Simulation summary

Formula, Space group, System, Theory, Remark, Surface energy [J/m2], expt.
rock-salt ZrN(001) surface, -, 11.5 Å thick layer, SevenNet-l3i5 (machine-learned potential), -, 1.3, -
alpha-Gd(0001) surface, -, 5.8 Å thick layer, WC, doubtful: it includes the strain energy of another functional's geometry, 0.9, -
C1 Ge2 Si3(11-20) surface, "P3m1, No. 156", 5.5 Å thick layer, DFT-PBE, doubtful: it includes the strain energy of another functional's geometry, 0.6, -
Cd1 Li1 Sn1(11-20) surface, "P6_3/mmc, No. 194", 9.6 Å thick layer, PET-MAD-S 1.6 (machine-learned potential), -, 0.5, -
HfN, P63/mmc, "(10-10) surface, 5.4 Å film", SevenNet-0 (machine-learned potential), -, 1.9, -
Ge1 Te1 Zr1(100) surface, "P4/nmm, No. 129", 7.7 Å thick layer, DFT-PBE, -, 1.1, -
Ag2TaNbO6, R-3, "(11-20) surface, 10.9 Å film", DFT-PBEsol, -, 0.8, -
LiZnP, F-43m, "(110) surface, 14.2 Å film", WC, -, 0.8, -
Al4 As1 P2 Sb1(11-20) surface, "R3m, No. 160", 6.1 Å thick layer, DFT-r2SCAN, -, 0.8, -
zinc-blende BP(110) surface, "F-43m, No. 216", 11.2 Å thick layer, DFT-r2SCAN, -, 2.1, -
L12 Pd3Fe(111) surface, -, 6.6 Å thick layer, LDA (VWN), doubtful: it includes the strain energy of another functional's geometry, 2.0, -
wurtzite GaAs, P63mc, "(10-10) surface, 10.4 Å film", DFT-PBEsol, -, 0.6, "GaAs (F-43m): surface energy = 0.87 J/m² ((110) face, fracture energy, fracture experiments)"
α-LiAlO2(11-20) surface, -, 8.4 Å thick layer, PBE+D3, doubtful: it includes the strain energy of another functional's geometry, 2.5, -
As1 P1 Ta1(010) surface, "C2/m, No. 12", 5.0 Å thick layer, MACE-MPA-0 (machine-learned potential), -, 1.6, -
NiAs-type CrTe(11-20) surface, -, 4.1 Å thick layer, PET-OMat-S (machine-learned potential), -, 0.2, -
O2 Te1 Y2(100) surface, "I4/mmm, No. 139", 5.8 Å thick layer, DFT (LDA), doubtful: it includes the strain energy of another functional's geometry, 1.5, -